According to PBEsol, GaSc4GeC2 [P-6m2, no. 187] has a N(E) within ~0.2 eV of E_F of 0.436 states/eV per atom, a VRH shear modulus G of 65.05 GPa, a VRH-averaged elastic modulus E of 160.4 GPa, an elastic stiffness constant C11 of 197.0 GPa, an elastic stiffness constant C12 of 66.74 GPa and an elastic stiffness constant C13 of 41.33 GPa.
According to r2SCAN, Mn2VS4 [C2/m] has a mean atomic volume of 17.7 Å³/atom.